Calculated properties

LDA on r²SCAN+rVV10 geometries run on unsupported (110) nanosheet comprising 8 cationic layers of m-HfO2 (P21/c), with 1 adsorbed NH3 per face in a 38 Å² surface unit cell (remark: not checked against measurements) finished: surface formation energy (mean of both faces, relative to the crystal and free NH3 at 0 K) = 0.92 J/m2, relative energy ΔE taking the bulk m-phase (P21/c) and isolated NH3 at 0 K as zero = 271.2 meV per cation, reaction energy per NH3 taken up by the bare film (negative if exothermic) = -1.894 eV